Computed values

Task: estimate the HSE06 ΔSCF on r2SCAN+rVV10 geometries result for a C atom (bonded to 3 H and C; C-C 1.51 Å) of intact adsorbed AlEt3 on clean Si(100)-p(2×2) with buckled dimers (coverage 0.85 × 10¹⁴ cm⁻²) (remark: its lab check passed, but had no case like this; at best metastable, as a reacted form is lower).
Answer: binding energy Eb of the carbon 1s level with respect to the vacuum level of the surface without adsorbates (calibrated to one measured line) 289.32 eV